ordered Rb₂S₀.₅Se₀.₅ in R3̄m, rhombohedral, Ba incorporated on the Rb sublattice (10-fold site), 1 in every 16 substituted | r2SCAN+D3(BJ)-ATM (remark: doubtful: the moment doesn't fit the electron count, so bands are partly filled on this k-mesh) | net spin moment of the cell 0.750 μB | largest spin moment on one atom 0.046 μB
Ag₂In₂GeO₆ in C2/m, monoclinic, neutral In vacancy defect, 33-atom supercell | PBEsol (remark: doubtful: the moment doesn't fit the electron count, so bands are partly filled on this k-mesh) | net spin moment of the cell 0.779 μB | largest spin moment on one atom 0.125 μB
KBa₂BiO (potassium barium bismuth oxide) in P4/mmm, tetragonal, neutral Bi vacancy defect, 40-atom supercell | AM05 (remark: doubtful) | net spin moment of the cell 0.244 μB | largest spin moment on one atom 0.002 μB
lanthanum yttrium oxide in P6̄m2, hexagonal, neutral Y vacancy defect, 45-atom supercell | r2SCAN | net spin moment of the cell 3 μB | largest spin moment on one atom 0.153 μB
Mg₃Cd₃S₄Te₂ in P3m1, trigonal, As incorporated on the Te sublattice (next to 3 Cd and 1 Mg), 1 in every 8 substituted | PBEsol+D3(BJ) (remark: doubtful: the moment doesn't fit the electron count, so bands are partly filled on this k-mesh) | net spin moment of the cell 0.556 μB | largest spin moment on one atom 0.213 μB
low-temperature orthorhombic La₂NiO₄, Sc incorporated on the La sublattice, doped with 25% scandium | PBEsol+U | net spin moment of the cell 4 μB | largest spin moment on one atom 1.743 μB
Ba₂NbN₃ (barium niobium nitride) in C2/c, monoclinic, neutral N vacancy defect (site 2 of 4), 24-atom supercell | PBEsol (remark: doubtful) | net spin moment of the cell 0.497 μB | largest spin moment on one atom 0.036 μB
KH₃Cu₂P₂O₈F₂ in C2/m, monoclinic, neutral P vacancy defect, 36-atom supercell | SCAN+rVV10 | net spin moment of the cell 7.001 μB | largest spin moment on one atom 0.958 μB
hafnium trisulfide in P2₁/m, monoclinic, Lu incorporated on the Hf sublattice, 1 in every 8 substituted | vdW-DF-cx (remark: doubtful) | net spin moment of the cell 0.167 μB | largest spin moment on one atom 0.020 μB
InSb₂O₄Br in P4/mmm, tetragonal, Se incorporated on the Br sublattice, 1 in every 4 substituted | LDA (remark: doubtful) | net spin moment of the cell 0.001 μB | largest spin moment on one atom 0.000 μB
potassium chromium disulfide in R3m, rhombohedral, Pb incorporated on the Cr sublattice, 1 in every 7 substituted | PBEsol | net spin moment of the cell 17 μB | largest spin moment on one atom 2.771 μB
ordered In₀.₇₅Al₀.₂₅N in Pm, monoclinic, neutral In vacancy defect (site 6 of 6), 32-atom supercell | r2SCAN+D3(BJ) | net spin moment of the cell 3 μB | largest spin moment on one atom 0.705 μB
HgC4N2H4Br2 in C2/m, neutral H vacancy, 26-atom cell | TASK | net spin moment of the cell 0.998 μB | largest spin moment on one atom 0.480 μB
Rb₄TlF₅ (rubidium thallium fluoride) in I4, tetragonal, neutral Tl vacancy defect, 40-atom supercell | LDA | net spin moment of the cell 1 μB | largest spin moment on one atom 0.195 μB
Ti₃FeAl₃Si₂ (titanium iron aluminum silicide) in P31m, trigonal, neutral Fe antisite on the Ti site, 27-atom supercell | PBEsol (remark: doubtful) | net spin moment of the cell 1.367 μB
Mg₅MnS₆ (magnesium manganese sulfide) in C2/m, monoclinic, Se incorporated on the S sublattice (site 1 of 2), doped with 16.7% selenium | r2SCAN | net spin moment of the cell 5 μB | largest spin moment on one atom 4.493 μB
Li₆CuB₄O₁₀ in P1, triclinic, neutral O vacancy defect (site 4 of 10), 42-atom supercell | PBEsol | net spin moment of the cell 0.000 μB | largest spin moment on one atom 0.000 μB
LaScBi₂O₆ (lanthanum scandium bismuth oxide) in R3, rhombohedral, N incorporated on the O sublattice (site 2 of 2), 1 in every 24 substituted | r2SCAN+D3(BJ) | net spin moment of the cell 1 μB | largest spin moment on one atom 0.627 μB
Li₃RuO₄ (lithium ruthenium oxide) in P2/c, monoclinic, neutral Li vacancy defect (site 1 of 3), 32-atom supercell | r2SCAN | net spin moment of the cell 1 μB | largest spin moment on one atom 1.630 μB
Ba₂LaFeO₆ (barium lanthanum iron oxide) in Fm3̄m, cubic, K incorporated on the Ba sublattice, 1 in every 8 substituted | r2SCAN+rVV10 (remark: not the ground state) | net spin moment of the cell 13 μB | largest spin moment on one atom 2.513 μB
PbCd₇S₈ (lead cadmium sulfide) in Amm2, orthorhombic, As incorporated on the S sublattice (site 3 of 4), doped with 3.12% arsenic | PBEsol | net spin moment of the cell 0.998 μB | largest spin moment on one atom 0.183 μB
scheelite-type lutetium orthovanadate in I4₁/a, tetragonal, Dy incorporated on the Lu sublattice, doped with 12.5% dysprosium | PBEsol+SOC | net spin moment of the cell 4.911 μB | largest spin moment on one atom 4.772 μB | largest orbital moment on one atom, in size 2.578 μB
Ag2CdZn3Ga2S8 in P1, Cl substituting for S (site 2 of 8), 1 in 16 | r2SCAN+D3(BJ)-ATM | net spin moment of the cell 1 μB | largest spin moment on one atom 0.252 μB
actinium oxybromide in P4/nmm, tetragonal, Se incorporated on the Br sublattice, doped with 25% selenium | MS1 | net spin moment of the cell 1 μB | largest spin moment on one atom 0.474 μB
ordered AlP₀.₅As₀.₅ in R3m, rhombohedral, neutral Al antisite on the P site (site 2 of 4), 48-atom supercell | r2SCAN (remark: doubtful: the moment doesn't fit the electron count, so bands are partly filled on this k-mesh) | net spin moment of the cell 1.748 μB | largest spin moment on one atom 0.156 μB
CsNa5Bi2 in P3m1, neutral Na-on-Bi antisite (11-fold site), 32-atom cell | PBEsol+D3 | net spin moment of the cell 0.084 μB | largest spin moment on one atom 0.009 μB
Co₅Ni₂Ge₄ (cobalt nickel germanide) in P3m1, trigonal, Pt incorporated on the Co sublattice (next to 7 Co, 6 Ge and 1 Ni), 1 in every 15 substituted | r2SCAN (remark: doubtful) | net spin moment of the cell 15.53 μB
Sc₄CdZnO₈ (scandium cadmium zinc oxide) in F4̄3m, cubic, neutral Sc vacancy defect, 28-atom supercell | r2SCAN | net spin moment of the cell 3 μB | largest spin moment on one atom 0.552 μB
Co₇Ge₂Si₂ in P6̄m2, hexagonal, neutral interstitial Ge, 33-atom supercell | OFR2 (remark: doubtful) | net spin moment of the cell 11.3 μB
Al₄B₃P₃As₄ in R3m, rhombohedral, neutral P vacancy defect (site 1 of 3), 56-atom supercell | r2SCAN (remark: doubtful) | net spin moment of the cell 1 μB
wurtzite-derived Zn₃MoN₄, S incorporated on the N sublattice (site 2 of 3), 1 in every 16 substituted | LDA+U | net spin moment of the cell 0.999 μB | largest spin moment on one atom 0.557 μB
GaAlB2N4 in P3m1, Pb substituting for Ga (site 2 of 2), 12.5% Pb | r2SCAN | net spin moment of the cell 1 μB | largest spin moment on one atom 0.304 μB